Calculated properties

crystal, system, method, remark, result
F-containing a-SiO₂ after O → 2 F exchange at 2.1 O/nm² (rearranged structure), 1.45 nm² surface cell, r²SCAN+rVV10, one patch of a glass that a learned potential made, "initial-state mean Bader charge of the surface silicon atoms that go on to bond 1 added F 3.37 e; mean Bader charge of surface Si bonded to 1 added F, after modification 3.38 e; initial mean bond distance to back-bonded O neighbors, intact bonds, for surface Si that takes up 1 added F 1.618 Å; mean interatomic distance along intact Si–O back bonds in the modified surface, for surface Si binding 1 added F 1.606 Å"
"β-Si3N4(0001) with 6.0 F and 6.0 NH per nm², after replacing 4.0 N per nm² by 3 F each", 1.50 nm² cell, r²SCAN+rVV10, "a rebuilt layer, which a real surface needn't reach", "average Bader atomic charge before the modification, for lifted surface Si bonded to 1 of the added F 3.27 e; mean Bader charge on the modified surface, lifted Si bonded to 1 added F 3.31 e; mean intact Si–N back-bond length prior to modification for a raised surface Si atom that binds 1 added F 1.715 Å; mean d(Si–N) of intact back bonds after modification (lifted surface Si bearing 1 added F) 1.700 Å"
"F-modified monoclinic HfO₂(001) carrying 7.6 bridging F per nm², after each of 2.8 O per nm² was replaced by 2 F", 1.05 nm² surface cell, r²SCAN+rVV10, "a rebuilt layer, which a real surface needn't reach; the starting surface has a lower form", "initial-state mean Bader charge of the surface hafnium atoms that go on to bond 1 added F 2.74 e; mean Bader charge of surface Hf bonded to 1 added F, after modification 2.80 e; avg. length of intact Hf–F/Hf–O back bonds, before modification, surface Hf binding 1 added F 2.144 Å; average intact back-bond distance to F and O on the modified surface, for surface Hf coordinated by 1 added F 2.116 Å"
"initially bare anatase TiO2(101), after replacing 3.4 O per nm² by 2 F each", 1.16 nm² cell, r²SCAN+rVV10, -, "initial-state mean Bader charge of the surface titanium atoms that go on to bond 1 added F 2.33 e; mean Bader charge of surface Ti bonded to 1 added F, after modification 2.38 e; initial mean bond distance to back-bonded O neighbors, intact bonds, for surface Ti that takes up 1 added F 1.999 Å; mean interatomic distance along intact Ti–O back bonds in the modified surface, for surface Ti binding 1 added F 1.936 Å"
"initially bare α-Al2O3(0001), after adsorbing 10.2 HF per nm²", 1.37 nm² cell, r²SCAN+rVV10, "a rebuilt layer, which a real surface needn't reach", "initial-state mean Bader charge of the surface oxygen atoms that go on to bond 1 added H -1.71 e; mean Bader charge of surface O bonded to 1 added H, after modification -1.51 e; initial mean bond distance to back-bonded Al neighbors, intact bonds, for surface O that takes up 1 added H 1.812 Å; mean interatomic distance along intact O–Al back bonds in the modified surface, for surface O binding 1 added H 1.924 Å"
"O adsorbed on clean Cu(110), coverage 1.4 nm⁻²", 0.72 nm² surface cell, r²SCAN+rVV10, -, "initial-state mean Bader charge of the surface copper atoms that go on to bond 1 added O -0.01 e; mean Bader charge of surface Cu bonded to 1 added O, after modification 0.28 e; starting mean length of the surviving Cu–Cu back bonds at surface Cu to which 1 added O will be bonded 2.490 Å; d_bb(Cu–Cu), mean over intact back bonds, after modification, surface Cu bonded to 1 added O 2.535 Å"
fluorinated (0001) surface of wurtzite ZnO (5.6 bridging fluorine atoms per nm²) after exchanging 5.5 oxygen atoms per nm² for 2 fluorine atoms apiece, 1.08 nm² surface cell, r²SCAN+rVV10, the polar slab has an unscreened field, "initial-state mean Bader charge of the surface zinc atoms that go on to bond 1 added F 1.29 e; mean Bader charge of surface Zn bonded to 1 added F, after modification 1.32 e; initial mean bond distance to back-bonded O neighbors, intact bonds, for surface Zn that takes up 1 added F 1.971 Å; mean interatomic distance along intact Zn–O back bonds in the modified surface, for surface Zn binding 1 added F 1.946 Å"